Calculated properties

Q: What does HSE06 give for neutral V_{Sr} in CaSrSSe (R3m) (28-atom cell)?
A: The theoretical largest gap near EF is 2.957 eV, the theoretical ε(lowest unoccupied) − ε(highest occupied) is 0.073 eV, the total spin moment ms of the cell is 2 μB and the maximum spin magnetic moment on a single atom is 0.422 μB.

Task: estimate the DD-RSH-CAM result for a neutral S-on-Se antisite in CsAcSSe (R3m) (28-atom cell).
Answer: theoretical largest gap near EF 4.152 eV and theoretical ε(lowest unoccupied) − ε(highest occupied) 4.152 eV

Task: estimate the r²SCAN+rVV10 result for WZnMg₂O₆ (R3).
Answer: theoretical largest gap near EF 3.377 eV and theoretical ε(lowest unoccupied) − ε(highest occupied) 3.377 eV

Q: What does HSE06 give for neutral Hg_{S} (site 1 of 4) in Zn₅Hg₂S₄Se₃ (Cm) (42-atom cell)?
A: The theoretical largest gap near EF is 0.272 eV and the theoretical ε(lowest unoccupied) − ε(highest occupied) is 0.000 eV.